Computed values

According to TASK, RbGaPH (No. 156) (remark: doubtful) has an orientationally averaged effective hole mass (harmonic average) of 0.361 m_0.
According to DFT (PBEsol), LiYRhP (No. 216) (remark: doubtful) has a static k value of 29.1.
At the hybrid DFT (HSE06) level, rhombohedral double perovskite La2MnNiO6 shows a formation energy from the elements of -2.69 eV/atom.
According to PET-MAD-S 1.6 (machine-learned potential), SnSi3CGe3 (No. 25) has a Debye temperature (elastic) of 431.3 K.
At the mBJ level, scheelite-type yttrium orthoarsenate shows an orientationally averaged effective hole mass (harmonic average) of 2.328 m_0.
According to GAM, orthorhombic perovskite yttrium indate (remark: doubtful: it includes the strain energy of another functional's geometry) has a formation energy from the elements of -2.21 eV/atom.
According to BEEF-vdW, ordered MgPb2S2.5Se0.5 (No. 25) (remark: doubtful) has an orientationally averaged effective hole mass (harmonic average) of 0.433 m_0.
According to AM05, Mg3CdO4 (P-6m2) (on the lattice of Mg3ZnO4) has a theoretical bandgap energy of 1.87 eV.